SnMgSiGeN4 in Cm, 1 + 1 superlattice by r2SCAN → average distance from Ge to its 4 nearest neighbors 1.862 Å, average distance from Si to its 4 nearest neighbors 1.745 Å